First-principles data

* Mo2S6Si [Cmm2]: HSE06 calculated band gap Eg 2.39 eV
* B3INa4O12Si3 [P-43n]: HSE06 calculated band gap Eg 6.34 eV
* CaCu2O4 [I4_1/a]: HSEsol calculated band gap Eg 2.36 eV
* GeTa4Te4 [Ibam]: HSE06 calculated band gap Eg 0.00 eV
* BeMgTe3Zn [Cc]: HSE06 calculated band gap Eg 2.92 eV
* Ca6La5InGa18O6S36 [P1]: HSE06 calculated band gap Eg 2.55 eV
* Cd2SnS4 [I-42m]: HSE06+D3 calculated band gap Eg 2.70 eV
* Li2ZrTeO6 [R3]: r2SCAN calculated band gap Eg 3.74 eV; vs observed: band gap = 4.06 eV